We ran HSE06 on an Al atom (bonded to 5 O at 1.76 to 1.95 Å; 5.0 Å into the amorphous Al2O3 from the interface) in a stack of orthorhombic HfO₂(100) slab supported on non-crystalline Al₂O₃ (remark: one small model of the interface) and found that its intrinsic-atomic-orbital (IAO) charge of Al (ground state) is 1.31 e.